Formula; System; Functional; Remark; Core-level O 1s binding energy (from the vacuum level of the adsorbate-free surface, calibrated to one measured line) [eV]; Core-level O 1s binding-energy shift (relative to the substrate's own line) [eV]
dehydrated a-SiO2 (strained, exposed Si sites, 1.4 free OH nm⁻²); "surface O atom (bonded to 2 Si, and to B of the adsorbate; 1.4 Å below the adsorbate-free surface's top heavy atom) beside intact adsorbed BF3, surface coverage 0.69 nm⁻²"; PBEsol ΔSCF on r²SCAN+rVV10 geometries; "its lab check passed, but had no case like this; one small patch, and a learned potential made the glass; the surface is metastable, as it has a lower form; at best metastable, as a reacted form is lower"; 538.16; -0.01
HfO2(-111) (monoclinic, hydroxylated, 2.3 terminal OH nm⁻² + 2.3 bridging OH nm⁻²); "surface O atom (bonded to H and 2 Hf; 0.3 Å below the adsorbate-free surface's top heavy atom) beside the adsorbed product of the step O-H* + SiMe3(NMe2) → O-SiMe3* + HNMe2, surface coverage 0.76 nm⁻²"; PBEsol ΔSCF on r²SCAN+rVV10 geometries; "its lab check passed, but had no case like this; the product may have lower forms"; 536.32; 0.97
bare, unpassivated (0001) surface of the α polymorph of Al2O3; "surface O atom (bonded to 2 Al, and to Si of the adsorbate; 0.2 Å above the adsorbate-free surface's top heavy atom; one of 3 alike) beside reacted SiH2I2 (split into SiH (on O), H (on Al) and 2 × I (on Al)), surface coverage 0.73 nm⁻²"; HSE06 ΔSCF on r²SCAN+rVV10 geometries; "its lab check passed, but had no case like this; other products may be lower"; 536.46; 1.23